Calculated properties

- ordered Sn0.5Ge0.5 (No. 186): DFT (r2SCAN) V/N 28.7 A^3/atom